First-principles data

| formula | symmetry | case | functional | remark | result |
|---|---|---|---|---|---|
| ordered AlSb0.125As0.875 | F-43m | Ca on the Al site (CaAl), an ordered alloy, on the 16e site with 4 As neighbours at a mean 2.48 Å, in the growth that favours it most, with chemical potentials relative to the elements of -2.23 eV for Ca and -0.54 eV for Al | r2SCAN with HSE06 band edges + a hydrogenic model with r2SCAN's band mass | not checked against measurements | E_form at the VBM (q = 0) 2.58 eV |
| cyclo[CCHCHCHCH]* → cyclo[CCCHCHCH]* + H* step on D0₂₃-ZrAl3(110) (Al termination) | - | - | rev-vdW-DF2 | - | C-H separation at the saddle point for the dissociating bond 1.59 Å; abs(ν_imag) at the TS, rigid slab 1054 1/cm; net Bader charge of the adsorbate at the transition state -2.46 e; ZPE correction to E_a,fwd -0.18 eV |
| intermetallic NiAl | Pm-3m | Y diffusion by exchange with a vacancy, starting from Y on Ni's site and a vacancy of Ni, whose lowest pair has Y moved to Al's site | RPBE on r2SCAN geometries | the same calculation in r2SCAN missed its lab check; may not be converged with the cell's size; an upper bound | activation energy for diffusion with a frozen-in vacancy concentration 1.95 eV |
| surface reaction CH3CH2I_ads → CH2CH2I_ads + H_ads on Rh(111) with 3.0 × 10¹⁴ cm⁻² of preadsorbed CH2CHCH2 | - | 1.01 nm² cell | RPBE//rev-vdW-DF2 | - | change in apparent activation energy relative to the clean surface, both measured from the gas phase 2.02 eV |
| MnCl2(10-14) | - | reaction Mn* + Cl* + NH3(g) → Mn(NH2)* + HCl(g) at a top Mn atom (originally bonded to 5 Cl), 1.58 nm² cell | r2SCAN+rVV10 | not checked against measurements | ΔE_rxn for the ligand-uptake step 0.98 eV |
| clean Si(001)-(2×1) surface with rebonded SB step edges | - | reaction NH3(g) → NH2* + H* (dissociative adsorption) at the two atoms of the upper terrace's last dimer (bare Si and bare Si), 4.73 nm² cell | r2SCAN+rVV10 | not checked against measurements; the steps were kept buckled, though a level form with spins is lower in some methods | adsorption energy prior to reaction, negative for binding -1.60 eV; energy of reaction, from isolated reactants to product -2.22 eV |
| diffusion of the interstitial H along the Σ9 (221)[1-10] symmetric tilt grain boundary in fluorite CoSi2 | - | - | PBEsol | not checked against measurements | energy barrier to migration along [1-10] 0.67 eV; energy barrier to migration along [11-4] 0.87 eV; lowest-direction migration energy relative to bulk 0.37 eV; migration barrier in the easiest direction minus the bulk's, plus the segregation energy -0.31 eV |
| Aurivillius-phase Ta2Bi2SrO9 | Cmc2_1 | Sc on the Ta site (ScTa), in the growth that favours it most, with chemical potentials relative to the elements of -8.01 eV for Sc and -8.79 eV for Ta | r2SCAN with HSE06 band edges | not checked against measurements | E_form at the VBM (q = 0) 2.64 eV; E_form at the VBM (q = -2) 4.48 eV; ΔH_f (E_F = E_VBM + E_g/2) 0.71 eV |
| Ti | P6_3/mmc | open ledge with line direction [1-100] on the (0001)-oriented surface, unreconstructed, one layer high, from the vicinal (11-29) surface with terraces 6.5 Å wide, mean of two alternating steps | PBEsol | the same calculation in r2SCAN+rVV10 missed its lab check | step energy per repeat unit along the edge 517 meV; ledge energy per unit length 102.9 meV/Å |
| amorphous In-Ga oxide (In:Ga = 2:1) | - | In atom (bonded to 6 O; to 5 O without the defect; 2.71 Å from the defect) at interstitial H (charge +1; as a hydroxyl; nearest metals In at 2.5 Å, In at 2.6 Å, In at 2.7 Å, In at 2.7 Å and Ga at 3.2 Å) | r2SCAN | such values missed their lab check, which had only other elements; a learned potential made the glass | ¹¹⁵In quadrupole coupling C_Q (eQV_zz/h) 188 MHz; η_Q 0.80 |
| amorphous Ga-Zn-O with Ga:Zn = 5:1 | - | Zn atom (bonded to 4 O; to 6 O without the defect; 2.69 Å from the defect) at an O vacancy (charge 0; the missing O was bonded to 3 Ga and 1 Zn; nearest metals Ga at 1.6 Å, Ga at 1.8 Å, Ga at 2.1 Å, Zn at 2.7 Å and Ga at 3.5 Å) | r2SCAN | not checked against measurements; a learned potential made the glass; with the core hole its sign may differ | Zn 1s binding energy shift in the initial-state approximation, relative to the Zn mean in the pristine film 0.19 eV; initial-state chemical shift of the Zn 1s XPS binding energy from the same atom's defect-free value 0.11 eV |
| acid-hydrolytic rupture of the Si–N linkage of SiF3-NHSi(NH2)3 (a molecular model of silicon nitride) by H3O⁺ in aqueous media | - | 3 further explicit waters, etchant at 1 mol/L, associative path | LC-ωPBE-D3(BJ)/SMD//B3LYP-D4 | this method missed its lab check; ωB97M-V's Si-N barriers are far below those from measured etch rates | effective activation Gibbs energy at 25 °C (maximum rise above the lowest preceding minimum, reactants included) 30.1 kJ/mol; log10 of the per-bond transition state theory rate in s⁻¹ at 25 °C in 1 M etchant 7.5 |
| aqueous oxidation of the Si-H bond of Si(SiH3)(OH)2-H (a cluster model of silicon) by H2O2 with HCl | - | 3 further explicit waters, etchant at 1 mol/L, its parts already together, an alternative to the lowest path found, one-step oxidation | ωB97M-V/SMD//B3LYP-D4 | this method missed its lab check; probably too high, as this functional overestimates saddles with a long O-O bond | effective activation Gibbs energy at 25 °C (maximum rise above the lowest preceding minimum, reactants included) 122.1 kJ/mol |
| 6-atom bismuth nucleus on the clean TiC(100) surface | - | lowest flat-lying form | r2SCAN+rVV10 | - | shortest Bi-Bi distance in the cluster 3.17 Å; nearest-neighbor distance to a surface C atom 2.26 Å; Bader net charge on the supported cluster (positive = electron-deficient) 0.68 e; sum of the Hirshfeld spin moments of the cluster atoms 0.0 Bohr magnetons; adhesion energy from a single-point free-cluster reference at the supported geometry (positive if bound) 10.04 eV |
| rutile SnO2 | P42/mnm | Ta on Sn's site next to Zn on Sn's site, charge 0, spin 1/2, about Cs symmetry, nucleus: Sn with 6 O at 2.01 to 2.08 Å, 4.7 Å from the atom with the most spin | HSE06 | the isotropic part lacks core polarization | ¹¹⁹Sn isotropic hyperfine parameter 14.8 MHz; anisotropic ¹¹⁹Sn hyperfine coupling constant b (A∥ = a + 2b) 0.33 MHz |
| Hf-site Zn near the a-HfO2/a-InGaZn4O7 interface | - | 1.1 Å into the amorphous HfO2 from interface 2, at a site bonded to 6 O, Fermi level at the VBM of amorphous InGaZn4O7, against hcp Zn and hcp Hf | HSE06 | one site in one model; a hybrid's energy for a metal is a doubtful reference; not checked against measurements | formation energy of the 0 charge state 8.74 eV; formation energy of the -1 charge state 10.25 eV |